Calculated properties

formula, space group, system, method, remark, electric quadrupole interaction constant eQV_zz/h of O-17 [MHz], Voronoi spin population of the atom [electrons]
monoclinic HfO2, P21/c, "Y on Hf's site, charge +1, spin 1, about C1 symmetry, nucleus: O with 2 Hf at 2.04 to 2.25 Å and 1 Y at 2.27 Å, 2.81 Å from the atom with the most spin", r2SCAN on HSE06 geometries, "a lower, rearranged state exists", -7.09, 0.485
quartz (SiO2), P3221, "boron-phosphorus pair (B_Si–P_Si), charge +1, spin 1/2, about C1 symmetry, nucleus: O with 1 B at 1.46 Å and 1 Si at 1.67 Å, 2.17 Å from the atom with the most spin", r2SCAN on HSE06 geometries, -, 7.06, 0.400